Computed values

We ran ωB97X-D3(BJ) on the gas-phase protolysis Ta(CH3)3Cl2 + HI → Ta(CH3)2Cl2I + CH4 and found that its Ta-I distance (new bond in the first product) is 2.62 Å, its Ta-I Mayer bond order (new bond in the first product) is 1.18, its Hirshfeld charge on the Ta in the first product is 0.59 e, its H-C distance (new bond in the second product) is 1.10 Å and its H-C Mayer bond order (new bond in the second product) is 1.00.
When the exchange reaction TaI5(g) + BCl3(g) → TaClI4(g) + BCl2I(g) is calculated with ωB97X-D3(BJ), the Ta-I distance (reacting bond in the first reactant) is 2.61 Å, the Ta-I Mayer bond order (reacting bond in the first reactant) is 1.26, the Hirshfeld charge on the Ta in the first reactant is 0.34 e, the B-Cl distance (reacting bond in the second reactant) is 1.74 Å, the B-Cl Mayer bond order (reacting bond in the second reactant) is 1.33 and the Hirshfeld charge on the B in the second reactant is 0.16 e.